Nb5P6 [P63/mcm, #193], +1.5% biaxial strain in the (0001) plane, other dimensions held by PET-MAD-S 1.6 (machine-learned potential) => elastic strain energy 6.042 meV per atom, ⟨σ_∥⟩ (tension positive) 3.749 GPa